SrPd5 (P6/mmm); r2SCAN meta-GGA; shear modulus 49 GPa; Young's modulus 130 GPa
SrMg₂Sb₂ (P3̄m1), (101̄2) facet; r2SCAN meta-GGA; surface energy 0.62 J/m2
Cu₄P₃Se₄ (P1̄); HSE06 hybrid DFT; theoretical band gap 1.69 eV
V₅B₆ (Cmmm); r2SCAN meta-GGA; volume 8.6 Å³/atom
Ag₃CoF₆ (P2₁/c); r2SCAN+U; shear modulus 9 GPa; Young's modulus 25 GPa
xenotime YPO4 (I41/amd); r2SCAN meta-GGA; density 4.25 g/cm³; energy above competing phases -193 meV/atom; cohesive energy 6.45 eV/atom; vs expt.: density = 4.307 g/cm³ (xenotime (zircon type), 299 K, X-ray diffraction)
Co3Pd (P63/mmc); r2SCAN meta-GGA; volume 11.9 Å³/atom
Mn3Co4Ge6 (Cmm2); r2SCAN meta-GGA; energy of formation -0.08 eV/atom